{"formula": "In3GaSb4", "sg": "Fmm2", "xc": "M08-HX", "calculated Eg [eV]": 2.82}
{"formula": "monoclinic Al3InPSb3", "sg": "Pm, no. 6", "xc": "HSE06", "calculated Eg [eV]": 0.75}
{"formula": "layered hexagonal MgMoN2", "xc": "GW (G0W0 from r²SCAN)", "calculated Eg [eV]": 1.29}
{"formula": "Co2P2O7", "sg": "P21/c", "xc": "GGA-PBEsol", "remark": "not the ground state", "calculated Eg [eV]": 0.29}
{"formula": "trigonal CdHgSSe", "sg": "P3m1, no. 156", "xc": "HSE06", "calculated Eg [eV]": 0.70}
{"formula": "orthorhombic AgBiIn (001)", "sg": "Immm, no. 71", "case": "5.9 Å slab", "xc": "HSE06", "calculated Eg [eV]": 0.00}
{"formula": "hexagonal Ag5Se (10-10)", "sg": "P-62m, no. 189", "case": "8.7 Å slab", "xc": "HISS", "calculated Eg [eV]": 0.00}
{"formula": "orthorhombic AlIr7", "sg": "Immm, no. 71", "xc": "BEEF-vdW", "calculated Eg [eV]": 0.00}